Calculated properties

When ScNi2Ga (space group Fm-3m) is calculated with PBE, the density is 6.96 g/cm³, the cohesive energy is 4.63 eV/atom and the states at Fermi level is 0.61 per eV per atom.
When Li7SbO6 (space group R3) is calculated with r²SCAN, the density is 3.44 g/cm³, the energy above competing phases is 23 meV/atom and the cohesive energy is 4.19 eV/atom.
We ran PBE on Ba4NaB3N6 (space group #229) and found that its density is 4.55 g/cm³, its energy above competing phases is -29 meV/atom and its cohesive energy is 5.20 eV/atom. When Ba4NaB3N6 (Im-3m) is measured, the density is 4.61 g/cm³ (cubic, calculated from X-ray cell).
We ran r²SCAN on Mo4InS8 (space group #216) and found that its density is 5.11 g/cm³, its energy above competing phases is 13 meV/atom and its cohesive energy is 4.62 eV/atom.
We ran r2SCAN+rVV10 on Cd2CsSe3 (space group #8) (no spin) and found that its density is 5.03 g/cm³ and its cohesive energy is 2.78 eV/atom.
We ran r²SCAN on FeK2IO6 (space group #166) and found that its density is 4.45 g/cm³, its energy above competing phases is 33 meV/atom and its cohesive energy is 3.69 eV/atom.
When CeThN2 (space group P4/nmm) is calculated with r²SCAN, the density is 9.83 g/cm³, the energy above competing phases is 8 meV/atom, the cohesive energy is 6.60 eV/atom and the states at Fermi level is 0.59 per eV per atom.
When Ga8FeLu2 (space group #123) is calculated with r²SCAN, the density is 8.46 g/cm³, the energy above competing phases is 4 meV/atom, the cohesive energy is 3.68 eV/atom and the states at Fermi level is 0.32 per eV per atom.
When Mn2CoO4 (space group #63) is calculated with r2SCAN+U, the density is 5.67 g/cm³, the energy above competing phases is 124 meV/atom and the states at Fermi level is 0.13 per eV per atom.
When NiMoAs (space group #62) is calculated with PBE, the density is 9.29 g/cm³, the energy above competing phases is 78 meV/atom, the cohesive energy is 4.84 eV/atom and the states at Fermi level is 1.01 per eV per atom.
We ran r²SCAN on Ag2RbF5 (space group #65) and found that its density is 5.08 g/cm³, its energy above competing phases is 23 meV/atom and its cohesive energy is 3.13 eV/atom.
When Mn2Cs3P2H (space group #139) is calculated with r²SCAN, the density is 4.03 g/cm³, the energy above competing phases is 20 meV/atom and the cohesive energy is 2.74 eV/atom.
When RhNa3F6 (space group #14) is calculated with PBEsol, the density is 3.73 g/cm³.
We ran r2SCAN+rVV10 on PdSe2Br6 (space group P-1) and found that its density is 4.55 g/cm³, its energy above competing phases is 4 meV/atom and its cohesive energy is 2.32 eV/atom.
We ran r2SCAN+rVV10 on Sn9Si16O30S20 (space group #8) and found that its density is 3.18 g/cm³, its energy above competing phases is 52 meV/atom and its cohesive energy is 5.40 eV/atom.
We ran r2SCAN+U+rVV10 on Mn3Cl5F (space group P-1) and found that its density is 3.27 g/cm³ and its energy above competing phases is 52 meV/atom.